{"formula": "delafossite CuRhO₂", "sg": "R-3m, no. 166", "xc": "PET-OMAD-S (machine-learned potential)", "elastic constant C44 [GPa]": 20.47, "Poisson's ratio (Hill average)": 0.406, "longitudinal speed of sound in a polycrystal [km/s]": 5.620, "transverse speed of sound in a polycrystal [km/s]": 2.239, "elastic Debye temperature [K]": 334.5}
{"formula": "ScGaN₂", "sg": "R-3m, no. 166", "xc": "PET-OMAD-S (machine-learned potential)", "elastic constant C44 [GPa]": 77.63, "Poisson's ratio (Hill average)": 0.306, "longitudinal speed of sound in a polycrystal [km/s]": 7.784, "transverse speed of sound in a polycrystal [km/s]": 4.112, "elastic Debye temperature [K]": 629.5}